DFT results

the gas-phase reaction Mg(OMe)2 + NH3 → Mg(NH2)(OMe) + MeOH was studied in ωB97M-V//PBE0-D3(BJ) (remark: not checked against measurements; the saddle lies below the separated products; the reactants first form a complex; the barrier from the reactants' complex may be much higher), where its enthalpy of activation at 298 K (one step, relative to separated reactants) equals -33.5 kJ mol⁻¹, its one-step Gibbs free energy barrier at 298 K and 1 bar relative to the separated reactants equals 6 kJ mol⁻¹, its one-step Gibbs free energy barrier at 500 K and 1 bar relative to the separated reactants equals 33 kJ mol⁻¹ and its one-step Gibbs free energy barrier at 700 K and 1 bar relative to the separated reactants equals 59 kJ mol⁻¹.

Within CCSD(T)//PBE0-D3(BJ), the gas-phase reaction Ir(EtCp)(C2H4)2 + NH3 → Ir(NH2)(C2H4)2 + EtCpH (remark: not checked against measurements; the saddle lies below the separated products; the barrier from the reactants' complex may be much higher) is found to have an enthalpy of activation at 298 K (one step, relative to separated reactants) of 163.1 kJ mol⁻¹.

Within r2SCAN-D4//PBE0-D3(BJ), the gas-phase reaction ZnH(SMe) → Zn + MeSH (remark: not checked against measurements) is found to have an enthalpy of activation, ΔH‡, at T = 298 K for one step of 235.1 kJ mol⁻¹.

Within ωB97M-V//PBE0-D3(BJ), the gas-phase reaction TiI4 + NH3 → TiI3(NH2) + HI (remark: not checked against measurements; the barrier from the reactants' complex may be much higher) is found to have an enthalpy of activation at 298 K (one step, relative to separated reactants) of 65.1 kJ mol⁻¹, a one-step Gibbs free energy barrier at 298 K and 1 bar relative to the separated reactants of 102 kJ mol⁻¹, a one-step Gibbs free energy barrier at 500 K and 1 bar relative to the separated reactants of 128 kJ mol⁻¹ and a one-step Gibbs free energy barrier at 700 K and 1 bar relative to the separated reactants of 153 kJ mol⁻¹.

the gas-phase reaction SiH3Me + HF → SiH2MeF + H2 was studied in ωB97M-V//PBE0-D3(BJ) (remark: not checked against measurements; the barrier from the reactants' complex may be much higher), where its enthalpy of activation at 298 K (one step, relative to separated reactants) equals 119.5 kJ mol⁻¹, its one-step Gibbs free energy barrier at 298 K and 1 bar relative to the separated reactants equals 156 kJ mol⁻¹, its one-step Gibbs free energy barrier at 500 K and 1 bar relative to the separated reactants equals 181 kJ mol⁻¹ and its one-step Gibbs free energy barrier at 700 K and 1 bar relative to the separated reactants equals 206 kJ mol⁻¹.

the gas-phase reaction BH2(vinyl) → BH3 + C2H2 was studied in ωB97M-V (remark: not checked against measurements; the saddle lies below the separated products), where its enthalpy of activation, ΔH‡, at T = 298 K for one step equals 170.1 kJ mol⁻¹, its one-step Gibbs energy of the transition state relative to the reactants at 298 K and 1 bar equals 171 kJ mol⁻¹, its one-step Gibbs energy of the transition state relative to the reactants at 500 K and 1 bar equals 172 kJ mol⁻¹, its one-step Gibbs energy of the transition state relative to the reactants at 700 K and 1 bar equals 173 kJ mol⁻¹ and its one-step entropy change on activation at 298 K and 1 bar equals -5 J/(mol K).

Within ωB97M-V//PBE0-D3(BJ), the gas-phase reaction SiH3N(C(CH3)(NCH3))(CH3) → SiHN(C(CH3)(NCH3))(CH3) + H2 (remark: this method missed its lab check on main-group barriers) is found to have a ΔH‡ at 298 K for one step of 239.4 kJ mol⁻¹.

the gas-phase reaction BEt3 + H2S → BEt2(SH) + C2H6 was studied in ωB97M(2)//PBE0-D3(BJ) (remark: not checked against measurements; the barrier from the reactants' complex may be much higher), where its enthalpy of activation at 298 K (one step, relative to separated reactants) equals 83.7 kJ mol⁻¹.